Q: What does LAK with a full core hole on r²SCAN geometries give for an O atom (neighbours In at 2.05 Å (which has 5 O), In at 2.13 Å (4 O), In at 2.19 Å (5 O); 3.24 Å from the defect) at an O vacancy (charge 0; the missing O was bonded to 3 In and 1 Zn; nearest metals In at 2.0 Å, In at 2.1 Å, In at 2.5 Å, Zn at 2.8 Å and In at 3.0 Å) in amorphous indium-zinc oxide (2:1 In:Zn) (convolved with a 1 eV broadening function, energies calibrated on the observed peak of ZnO) (remark: not checked against measurements; a learned potential made the glass; it may ionize in a larger cell)?
A: The O K-edge XAS peak cross-section (1st of 2 peaks) is 0.60 Mb and the σ_peak (O K-edge, 2nd of 2 peaks) is 1.02 Mb.

Q: What does DFT-r2SCAN give for N on O's site next to N on O's site in cubic Sc2O3 [Ia-3] (in its lowest form at each charge) (remark: the supercell may bias an open shell's anisotropy; not checked against measurements)?
A: The (dE_f/dε_∥)_min over orientations, (001) biaxial strain, tension positive, q = +1, EF = E_VBM is -120 meV/%, the biaxial strain coefficient of the defect formation energy ((001) plane, tensile positive), highest value over all orientations, charge state +1, Fermi energy at the valence-band edge is 108 meV/%, the lowest slope of formation energy vs. tensile strain among defect orientations, uniaxial stress along [110], charge +1, Fermi level at the valence band maximum is -46 meV/% and the strain coefficient of the formation energy (tension positive) for uniaxial loading along [110] with free lateral relaxation, most positive over orientations, charge +1, Fermi level at EV is 82 meV/%.

Task: estimate the optB88-vdW//rev-vdW-DF2 result for TiF4* + H* → TiF3* + HF* on Ti5Si3(0001) (Si/Ti termination) (remark: this method puts whole depositions too far uphill; the program warned about an electronic state).
Answer: surface reaction energy ΔE, each adsorbate in its own cell 2.27 eV

Task: estimate the DFT-r2SCAN result for a Ga atom (bonded to 4 O; to 5 O without the defect; 3.00 Å from the defect) at interstitial H (charge -1; as H on metal; nearest metals In at 1.9 Å, In at 2.0 Å, Ga at 3.0 Å, Ga at 3.2 Å and In at 3.4 Å) in amorphous In-Ga-Zn oxide (In:Ga:Zn = 2:3:1) (remark: not checked against measurements; a learned potential made the glass; the structure isn't a minimum in HSE06; usually not the lowest form at this charge; without the cell's charged background, about 0.2 eV higher per unit of positive charge; with the core hole its sign may differ).
Answer: Ga 1s BE shift (initial state only) vs. mean Ga BE of the defect-free film 0.46 eV and defect-induced initial-state shift in the Ga 1s binding energy of the same atom 0.11 eV

Task: estimate the ωB97M-V//r²SCAN+rVV10 result for H2O2 adsorbed on bare monoclinic HfO2(001) (coverage 0.95 per nm², reacted: split into O2H (on Hf) and H (on O), 1 O-H bond opened) (remark: the surface is metastable, as it has a lower form; other products may be lower).
Answer: reactive chemisorption energy, gas-phase reference (negative = exothermic) -3.24 eV

Q: What does ωB97M-V//ωB97X-D3(BJ) give for gaseous TeCl(NiPr2) (name: chloro(diisopropylamido)tellurium) (remark: not checked against measurements; the ion is at best metastable)?
A: The first adiabatic ionization energy is 7.61 eV.

Task: estimate the rev-vdW-DF2 result for the surface reaction PF2_ads → PF_ads + F_ads on single-crystal Pt(111) (remark: this method missed its lab check).
Answer: forward activation barrier from the adsorbed reactant 1.12 eV

Task: estimate the DFT-r2SCAN result for an O atom (neighbours Ga at 1.85 Å (which has 4 O), In at 2.10 Å (5 O), In at 2.30 Å (5 O); 2.93 Å from the defect) at an O vacancy holding one H (charge -1; as H on metal; the missing O was bonded to 2 In and 2 Ga; nearest metals In at 1.9 Å, Ga at 2.1 Å, In at 2.2 Å, Ga at 2.3 Å and Ga at 3.4 Å) in amorphous indium-gallium oxide (2:1 In:Ga) (remark: such values missed their lab check; a learned potential made the glass; it may ionize in a larger cell; metals trap two of the electrons, and in HSE06 such forms are almost never as stable as charge +1; includes a lasting rearrangement of the glass).
Answer: ¹⁷O C_Q 4.93 MHz and EFG asymmetry parameter η 0.38